Computed values

TiSi2 (space group Fddd), interstitial F, with a the shortest axis and c the longest by LAK + defect scattering theory (remark: not checked against measurements; a host atom left its site as it relaxed) -> residual resistivity in the dilute limit (averaged over directions) 21.8 μΩ cm per at.%
amorphous multicomponent oxide with In, Ga and Zn cations in a mole ratio of 4:2:3, Ga atom (bonded to 4 O at 1.84 to 1.90 Å) (the lower in coupling of 2 such), defect-free, quenched sample 1 by r2SCAN (remark: such values missed their lab check; a learned potential made the glass) -> quadrupole coupling C_Q of ⁷¹Ga -14.0 MHz, field-gradient asymmetry η 0.65
an O vacancy near the interface of nitrided SiO2 on the polar faces of 4H-SiC, 0.9 Å into the amorphous SiO2 from interface 1, the Si face, (0001), of 4H-SiC against nitrided SiO2 by r2SCAN (remark: one site in one model; a metastable level in HSE06; the same calculation in HSE06 missed its lab check) -> transition level above valence band of 4H-SiC (+2/+1) 0.01 eV
Cu$_2$O(100) with 5.6 bridging OH/nm² (model of native copper oxide), reaction OH* + BuSH → SBu* + H2O (BuSH = butanethiol), 1.43 nm² cell by rev-vdW-DF2//r²SCAN+rVV10 (remark: r2SCAN+rVV10 missed its lab check on barriers) -> activation barrier (from the adsorbed state) 0.56 eV, transition-state energy (relative to the separated reactants) -0.10 eV
gaseous MoCl3, name: molybdenum trichloride by r²SCAN-D4//ωB97X-D3(BJ) (remark: not checked against measurements) -> vertical ionization energy 8.90 eV, adiabatic ionization energy 8.77 eV, vertical electron affinity 1.64 eV, adiabatic electron affinity 2.31 eV, anion vertical detachment energy 2.93 eV
gaseous PdF2⁺, quartet, cation of: palladium difluoride by B2GP-PLYP-D3(BJ)//ωB97X-D3(BJ) (remark: a ground state's spin is unsure) -> electronic energy of the doublet relative to the quartet 0.14 eV
amorphous multicomponent oxide with In, Ga and Zn cations in a mole ratio of 2:3:1, O atom (bonded to 2 In and 1 Ga at 1.87 to 2.09 Å), defect-free, quenched sample 1 by r²SCAN with semicore states (remark: such values missed their lab check; a learned potential made the glass) -> quadrupole coupling C_Q of ¹⁷O 5.67 MHz
Mo(110), with half a layer of O in threefold hollows (2×1), Ru atom (in C8H8O2Ru; bonded to 4 C, and to O and 3 Mo of the surface) of reacted tricarbonyl(1,3-cyclohexadiene)ruthenium (split into C8H8O2Ru (on Mo and O) and CO (on Mo)), coverage 0.89 per nm² by r²SCAN+rVV10 (remark: other products may be lower) -> shortest bond length Ru-C 1.84 Å, longest bond length Ru-C 2.24 Å, bond length Ru-O (to the surface) 2.20 Å, shortest bond length Ru-Mo (to the surface) 2.65 Å, longest bond length Ru-Mo (to the surface) 3.39 Å, height above the adsorbate-free surface's top heavy atom 1.3 Å
rutile TiO$_2$ with 2 Al_Ti and 1 V_O per 16-f.u. cell, lowest arrangement found, (001) film at -2% biaxial strain, space group Cm, the ideal rutile cell's axes a ≤ b, single domain at 0 K and fixed strain by PBEsol (remark: the same calculation in r2SCAN+rVV10 missed its lab check; the rutile cell can't hold a distortion that may lower it; a very soft mode makes the permittivity uncertain normal to the film; functionals disagree over twofold along one direction; functionals disagree on whether it's polar; the cell is polar, so this may be a frozen ferroelectric's response; undoped rutile TiO2 comes out much too soft) -> mean static permittivity 730, static permittivity normal to the film 2010, static permittivity along a 86.4, static permittivity along b 86.4, static permittivity along c 2010
Os (space group P63/mmc), slip by 1/3[2-1-10] on (0001) by r2SCAN -> slip vector length 2.738 Å
wurtzite GaN alloyed with Zn and Mo at 12.5% and 4.17% of the cation sites, respectively, stress-free, one quasi-random Ga40Zn6Mo2N48 cell, uniform polarization reversal through the layered hexagonal structure by PBEsol (remark: the same calculation in r2SCAN+rVV10 missed its lab check; real films switch at far lower fields) -> intrinsic coercive field from the path's steepest slope (forward) 28.7 MV/cm, intrinsic coercive field from the path's steepest slope (backward) 29.3 MV/cm
gas-phase atomization of WCl to W + Cl by r²SCAN-D4//ωB97X-D3(BJ) (remark: not checked against measurements; a ground state's spin is unsure) -> bond dissociation energy at 0 K 4.24 eV